According to r2SCAN+rVV10//rev-vdW-DF2, CH3C(O)2CHC(CH3)O(ads) → CH3C(CH)O(ads) + CH3C(O)O(ads) on Cu(111) (remark: not checked against measurements) has a ΔE_rxn (species adsorbed separately) of -0.72 eV.
According to RPBE//rev-vdW-DF2, the surface reaction CHCHCCH(ads) + O(ads) → CHCCHC(ads) + OH(ads) on Ru(10-11) (remark: not checked against measurements) has a ΔE_rxn (species adsorbed separately) of 0.29 eV.
According to RPBE//r2SCAN+rVV10, the reaction Cl* + H* → HCl(g) (recombinative desorption) at the two atoms of one dimer (Ge-Cl and Ge-H) on otherwise clean Si(001)-2×1, with its top layer of Ge (2.36 nm² cell) (remark: not checked against measurements) has a reaction energy ΔEr to the isolated products of 1.31 eV, a pre-desorption reaction energy (to adsorbed products) of 1.34 eV and a desorption energy E_des (gaseous product) of -0.02 eV.
At the r2SCAN+rVV10 level, the ligand transfer F* + Hhfac → hfac* + HF, which hands hfac to a top Hf atom (originally bonded to 6 F) on a-HfF4 (surface unit cell of 1.39 nm²) (remark: not checked against measurements; one site of one small amorphous model; the product has a lower form) shows a reaction energy at infinite separation of both reactants and products of 0.51 eV and a desorption energy of the product molecule of 0.53 eV.
At the RPBE//rev-vdW-DF2 level, the N-transfer step from adsorbed CH3C(CH2)(CH3)N to the Mo(110) surface, CH3C(CH2)(CH3)N* → CH3C(CH2)CH3* + N* (remark: not checked against measurements) shows a ΔE_rxn (species adsorbed separately) of -0.37 eV.
According to optB88-vdW//r2SCAN+rVV10, the reaction MoCl5 → MoCl5* (between the inhibitors) at a full inhibitor layer of aniline (bound by aniline + OH* → C6H6N* + H2O; 3.6 per nm²) on native cobalt oxide, modelled as wurtzite CoO(0001) with 5.7 bridging OH/nm² (1.40 nm² surface unit cell) (remark: not checked against measurements; this method nearly closes the oxide's gap) has a ΔE, separated reactants → adsorbed products of -2.73 eV.
According to RPBE//rev-vdW-DF2, the reaction MoH* + H* → Mo* + H2* on Mo/N-terminated β-Mo2N(001) (remark: this method puts whole depositions too far uphill) has a ΔE_rxn (species adsorbed separately) of 0.51 eV.
According to RPBE//rev-vdW-DF2, AlH2Br(a) → AlHBr(a) + H(a) on the Al-terminated (110) face of Al3Ti (remark: this method puts whole depositions too far uphill) has a ΔE_rxn (species adsorbed separately) of 0.10 eV.
At the rev-vdW-DF2//r2SCAN+rVV10 level, the reaction [C2H3O2]* + Ru(EtCp)2 → EtCp* + [C2H3O2]Ru(EtCp)* (Ru(EtCp)2 = bis(ethylcyclopentadienyl)ruthenium) at a full inhibitor layer of acetic acid (bound by AcOH + OH* → C2H3O2* + H2O; 5.6 per nm²), less one molecule per cell, on Cu native-oxide surrogate, Cu2O(100) with 5.6 bridging OH per square nanometer (1.43 nm² surface unit cell) (remark: not checked against measurements) shows a ΔE, separated reactants → adsorbed products of 2.45 eV.
At the rev-vdW-DF2//r2SCAN+rVV10 level, the reaction H* + H* → H2(g) (recombinative desorption) at neighbouring atoms of two dimers in one row (Si-H and Si-H) on H:Si(001)-2×1 with one Sb atom paired with the first atom in its dimer (H-free Sb, 2.36 nm² cell) (remark: not checked against measurements) shows a reaction energy ΔEr to the isolated products of 2.25 eV, a pre-desorption reaction energy (to adsorbed products) of 2.17 eV and a desorption energy E_des (gaseous product) of 0.08 eV.
At the r2SCAN+rVV10//rev-vdW-DF2 level, the reaction Ir(C2H4)2(Cp)* + O* → Ir(cyclo[CCHCHCHCH])(C2H4)2* + OH* on Ir(111) (remark: this method puts whole depositions too far uphill) shows a ΔE_rxn (species adsorbed separately) of -2.71 eV.
According to optB88-vdW//rev-vdW-DF2, the dissociation of Ir(cyclo[C(CHCH3)CHCHCHCH])* into Ir* and cyclo[C(CHCH3)CHCHCHCH]* on the Al/Ir-terminated IrAl(110) surface (remark: this method puts whole depositions too far uphill) has a ΔE_rxn (species adsorbed separately) of 0.64 eV.